[r2SCAN+rVV10] clean Cu(111) surface, reaction Ru(EtCp)2 → C14H17Ru* + H* (by C-H scission; Ru(EtCp)2 = bis(ethylcyclopentadienyl)ruthenium) at a full inhibitor layer of butanethiol (bound by BuSH → C4H9S* + ½ H2; 6.1 per nm²), less one molecule per cell,, 1.48 nm² surface unit cell (remark: an unconfirmed saddle): Bader partial charge on the reacting Cu atom in the transition-state structure = 0.19 e, Bader partial charge on the reacting C atom in the transition-state structure = -0.19 e, Bader partial charge on the reacting H atom in the transition-state structure = -0.13 e